DFT results

monoclinic HfO2 [P2_1/c], Ba substituting for Hf complexed with a vacant O site, charge -3, spin 1/2, on the O site with 3 Hf at a mean 2.08 Å, about C1 symmetry, nucleus: Hf with 6 O at 2.15 to 2.41 Å, with the most spin by DD-PBE0 on HSE06 geometries (remark: hardly checked against measurements for such a metal; the orbital term is left out, and may be large; the isotropic part lacks core polarization) -> ¹⁷⁷Hf Fermi contact hyperfine interaction 136 MHz, ¹⁷⁷Hf dipolar HFC A_dip (A∥ = A_iso + 2A_dip) -9.65 MHz
HfZrO4 [Pc], Ta on Hf's site next to a vacancy of O, polar orthorhombic phase, Hf and Zr in alternate (001) planes, charge -2, spin 1/2, on the O site with 1 Hf and 2 Zr at a mean 2.11 Å, about C1 symmetry, nucleus: Hf with 7 O at 2.05 to 2.27 Å, 3.45 Å from the atom with the most spin by hybrid DFT (HSE06) (remark: hardly checked against measurements for such a metal; the isotropic part lacks core polarization) -> ¹⁷⁷Hf Fermi contact hyperfine interaction 6.63 MHz, ¹⁷⁷Hf dipolar HFC A_dip (A∥ = A_iso + 2A_dip) 0.18 MHz